Calculated properties

Crystal	Symmetry	Case	Functional	Volume [Å³ per atom]
V2Al	Cmcm	biaxial ε_∥ = +1%, (010) plane	PBEsol	13.7
TaNbPt2Au8	C2/m	-	r2SCAN+SOC	17.0
Sn5Pb4Si3	P3m1	-	PBEsol	32.6
CaTlSbBr2Cl4	C2	[001] axis strained uniaxially by -1.5%	PBEsol	32.8